1. hexagonal tantalum disilicide(0001) surface, film 8.8 angstroms in thickness: DFT (PBE) mean distance to the nearest neighbour 2.598 Å, distance between the film's outermost nuclei 6.777 Å, shortest distance between two atoms 2.543 Å
2. stishovite (silicon(IV) oxide), (1 0 0) surface, film 16.9 angstroms in thickness: DFT (PBE) mean distance to the nearest neighbour 1.760 Å, distance between the film's outermost nuclei 16.63 Å, shortest distance between two atoms 1.700 Å
3. rhombohedral ordered AlSe0.5S0.5 in R3m, #160, 2D slab, 2 ML: PBE+D3(BJ) mean distance to the nearest neighbour 2.383 Å, height between the outermost atoms 12.82 Å, mean spacing of the layers 8.000 Å
4. brannerite-type cadmium metavanadate(0 1 0) surface, film 7.1 angstroms in thickness: DFT (PBEsol) mean distance to the nearest neighbour 1.762 Å, distance between the film's outermost nuclei 5.789 Å, shortest distance between two atoms 1.639 Å